Computed values

step with initial state cyclo[C(CHC)CCHCHCCH(O)]* and final state CCHCHCC(CHC)CHO* on Ru (10-15) by RPBE//rev-vdW-DF2 (remark: not checked against measurements) → reaction energy with each species adsorbed separately -0.78 eV
decomposition of adsorbed CCCCC to adsorbed CCC and adsorbed C2 on the Mo(321) surface by r2SCAN+rVV10//rev-vdW-DF2 (remark: not checked against measurements) → reaction energy with each species adsorbed separately -0.65 eV